| Compound | Space group | System | Method | Remark | Electron effective mass [electron masses] | experimental value |
|---|---|---|---|---|---|---|
| calcite-type scandium borate | R-3c | (11-20) in-plane biaxial strain of +2% | vdW-DF-cx | - | 1.57 | - |
| Sn4Ge2SeTe5 | P3m1 | - | GGA-PBE | doubtful | 0.38 | - |
| lithium thioindate | P3m1 | - | PBE+D3(BJ) | - | 0.18 | - |
| Al4PN3 | Cm | - | optB88-vdW | - | 0.25 | - |
| Li4TaBiNb2O12 | R3 | +3% [0001] uniaxial strain, lateral dimensions fixed | rev-vdW-DF2 | - | 2.31 | - |
| cubic ZrO2 | Fm-3m | at 1.5 GPa | GGA-PBEsol | - | 0.79 | - |
| SnSi3O8 | Cmmm | - | LDA | - | 0.38 | - |
| SnCdS2 | - | two-dimensional crystal, lattice fixed to that of SnCdSe2 | rSCAN | - | 0.39 | - |
| zinc-blende SiGe | F-43m | +1% uniaxial strain along [111] | optB86b-vdW | doubtful: the k-points may have missed a band edge, or a crossing of bands | 0.29 | - |
| germanium monosulfide | - | two-dimensional crystal, in-plane ε_xx = ε_yy = -2.4% | LDA | doubtful | 0.33 | - |
| InAlSb2 | P3m1 | - | LDA | - | 0.03 | - |
| TiO2 | P6222 | -2% biaxial strain in the (10-10) plane | optB88-vdW | - | 1.22 | unstrained TiO2 (anatase, I41/amd): electron mass 1 m_e (approximate) |
| forsterite (Mg2SiO4) | Pnma | - | GGA-PBEsol | - | 0.41 | - |
| Ge5S2SeTe2 | I4mm | - | optB88-vdW | - | 0.26 | - |
| ScPb2TaO6 | Pmm2 | (001) in-plane biaxial strain of +1% | GGA-PBEsol | - | 0.31 | - |
| Al2AsSb | R3m | - | PBE+D3(BJ) | - | 0.11 | - |
| Na3RbF4 | Imma | Imma configuration, 50% heteroatomic pairs | LDA | - | 0.54 | - |
| YSi2NbO8 | I-4m2 | - | GGA-PBE | doubtful | 2.32 | - |
| Sr2HfZrO6 | P21/c | +2.4% biaxial strain in the (001) plane, other dimensions held | r²SCAN | - | 0.66 | - |
| Ba2ZrTiO6 | P4/mmm | (110) in-plane biaxial strain of +3% | GGA-PBE | - | 0.70 | - |
| barium aluminum tantalate | P4/mmm | (001) in-plane biaxial strain of -2% | RPBE | doubtful | 0.41 | - |
| Si2GeO6 | C222 | - | GGA-PBE | - | 0.54 | - |
| SiGeP2O | P21 | (010) in-plane biaxial strain of +0.5% | GGA-PBEsol | - | 0.37 | - |
| Al2B3N3P2 | Cm | - | GGA-PBE | - | 0.46 | - |
| K3MoI6 | Fm-3m | - | r²SCAN | - | 0.59 | - |
| Pb2Cd2SnSe5 | R3m | - | GGA-PBEsol | doubtful: the gap is so narrow that the bands may be inverted | 0.16 | - |
| InNO4 | P3121 | - | MS2 | - | 0.32 | - |
| mercurous sulfate | P2/c | (001) in-plane biaxial strain of -3% | vdW-DF2 | - | 0.33 | - |
| Y2InGaO6 | R3 | external pressure of 8 GPa | GGA-PBEsol | - | 0.36 | - |
| BaSrZr2O6 | Amm2 | - | GGA-PBE | - | 0.53 | - |
| PCl5 | P21/c | - | PBE+D3(BJ) | - | 1.47 | - |
| KBiO2 | R-3m | external pressure of 2.5 GPa | PBE+D3 | - | 0.33 | - |